trigonal Ba2MnSnO6 (P-3m1, #164) (+1% uniaxial strain along [0001]) was studied in DFT-PBE, where its largest local spin magnetic moment μ_spin equals 2.768 μB, its strain energy equals 0.879 meV atom⁻¹ and its σ_uniaxial (tensile > 0) equals 2.017 GPa.

tetragonal LiAlHf2O6 (P4/mmm, #123) was studied in SevenNet-0 (machine-learned potential), where its volume per atom equals 13 Å³/atom.

Within MACE-MPA-0 (machine-learned potential), trigonal Cd4Zn2S3Se3 (P-3m1, #164) is found to have an E_form of -0.5 eV atom⁻¹.

Within MACE-MPA-0 (machine-learned potential), tetragonal MnCoPd (I4mm, #107) (remark: doubtful: it relaxed to a cell whose proportions differ from the given one's by over 8%) is found to have a VRH shear modulus G of 49.46 GPa, a Young's modulus E in the Hill approximation of 131.7 GPa, an elastic stiffness coefficient c11 of 207.9 GPa, an elastic stiffness coefficient c12 of 52.83 GPa, an elastic stiffness coefficient c13 of 125.2 GPa and an elastic stiffness coefficient c33 of 149.3 GPa.

Within DFT-PBE, rhombohedral SbGaAs2 (R3m, #160) is found to have a lowest zone-center optical phonon frequency (negative if imaginary) of 28.93 cm-1.

Within DFT-PBEsol, hexagonal MoSi2 (P6_222, #180) (on the lattice of TaSi2) (remark: doubtful: the gap is so narrow that the bands may be crossed or inverted) is found to have a theoretical Eg^dir of 0.328 eV.

Within DFT (r2SCAN), SnGeSeTe (Pm) is found to have a theoretical Eg^dir of 0.595 eV.

Within GFN1-xTB (tight binding), monoclinic GaAl3P2As2 (Pm, #6) (-1% biaxial strain in the (001) plane) is found to have a strain energy of 1.815 meV atom⁻¹ and a ⟨σ∥⟩ (tension positive) of -1.351 GPa.